Simulation summary

GGA-PBEsol predicts that S_Ru at the prismatic ⟨a⟩ edge dislocation in ruthenium [P6_3/mmc] (slip vector 1/3⟨11-20⟩, slip plane (1-100), dislocation line parallel to [0001], linear defect density 1 per 8.5 Å) has a bulk value of the shortest S bond length of 2.33 Å and a net charge on the sulfur atom from Löwdin population analysis, in the bulk of -0.01 e.

PBE0-D3(BJ)/SMD//B3LYP-D4 predicts that the aqueous cleavage of the Hf-O bond of Hf(OH)3-OTi(OH)3 (a cluster model of doped or mixed HfO2) by HF (3 further explicit waters, etchant at 1 mol/L, a path on which the metal first binds the new group) (remark: this method missed its lab check; includes the metal's uptake of water; the metal may hold too few waters; forms with a further bridge, which can be much lower, were left out) has a free energy of the product complex with respect to the isolated reactants at 25 °C of -54.1 kJ mol⁻¹.

DD-PBE0 gives interstitial O in amorphous InGaZnO4 of low density (5.53 g/cm³) (at a site where it rests at charge 0 as a peroxide ion, with O bonded to Zn at 1.89 Å, In at 2.10 Å, and O bonded to Ga at 1.88 Å, Zn at 2.13 Å) (remark: a learned potential made the glass; not checked against measurements, and a related check on crystals missed; one site in one model; includes a lasting rearrangement of the glass) a transition level ε(2−/0) measured down from the CBM of 1.33 eV and a transition level ε(2−/0) measured from the VBM of 2.18 eV.

LDA + Landauer transport predicts that Co substituting for Si at the (110) twin boundary in MnP-type NiSi (2.94 solute atoms per nm²) (remark: the same calculation in r2SCAN missed its lab check on pure metals' clean boundaries; what a magnetic solute adds depends strongly on the functional; may not be converged) has a spin-resolved specific resistance (spin up) of 3.06 fΩ m² and a RA_↓ of 3.27 fΩ m².